At the PBEsol level, beta-tin(IV) nitride (uniaxial [0001] strain of -4.5%, laterally clamped) (remark: doubtful: the gap is so narrow that the bands may be inverted) shows a mean electron effective mass of 0.10 electron masses.